Formula	Space group	Case	Theory	D(E) averaged from about 0.2 eV below to about 0.2 eV above EF [states/eV per atom]	E_strain [meV atom⁻¹]	Average of the two in-plane principal stresses (tension taken as positive) [GPa]
CoNiSi4	R-3m	-2% biaxial strain in the (0001) plane	LDA	0.175	12.86	-8.408